Calculated properties

PdNiGeSi (#6), Al_Ge (next to 2 Ge, 2 Ni and 4 Pd), site fraction 1/8 by PET-OMAD-S (machine-learned potential) -> energy of substitution -0.55 eV
Bi2In2As3Br3, neutral Br vacancy (site 3 of 3) in a sheet, 20-atom cell, from the pure elements by MACE-MPA-0 (machine-learned potential) (remark: doubtful: it includes the strain energy of another functional's geometry) -> formation energy E_f 1.06 eV
magnesium metasilicate (#12) by PBEsol -> ΔHf -2.73 eV per atom; vs experiment: MgSiO3 (α1): formation enthalpy -1548.9 kJ/mol, or -3.2107 eV/atom (298 K)
zincblende carborundum(110) slab, slab thickness 6.2 Å, H-passivated by PBE0@PBE -> computed Eg (direct) 4.083 eV; vs experiment: bulk SiC (3C, F-43m): smallest direct gap 5.8 eV (X5v-X1c critical point transition, assigned with band calculation, reflectivity)
ordered Ga0.4Al0.6Sb (#8) by PBE+D3(BJ) (remark: doubtful: it includes the strain energy of another functional's geometry) -> ΔHf -0.09 eV per atom
BaPbS2 (R-3m), (11-20) surface, 4.3 Å film by PBEsol -> ionisation energy 4.25 eV
IrPtSi2(010) slab (#11), 8.9 Å thick by PBEsol -> work function φ 4.94 eV
CaCuP(11-20) slab (#194), 8.1 Å thick by PBE -> CBM depth below vacuum 2.93 eV
TaNbN2 (Pmm2), C substituting for N (next to 2 Nb and 4 Ta), 25% C by PBEsol -> average DOS within approximately ±0.4 eV of the Fermi level 0.339 states/eV per atom
ordered Zr0.5Ti0.5O2 (#88), H_i^0, 24-atom host supercell, chemical potentials taken from the elemental phases by PBEsol -> formation energy E_f 1.63 eV
monoclinic zirconium(IV) oxide(010) slab (#14), 5.2 Å thick by HSE06@PBE -> computed Eg 3.65 eV; vs experiment: bulk ZrO2 (monoclinic, P21/c): band gap 5.83 eV (direct)
NiCuAl5 (#160), In_Al (site 3 of 5), site fraction 1/20 by PBEsol -> a-axis lattice constant 2.801 angstrom, cell parameter along the c axis 44.80 angstrom, doped-site bond distance d_avg, averaged over the 12 nearest neighbours 2.874 angstrom, ΔV_atom/V_atom 2.188 %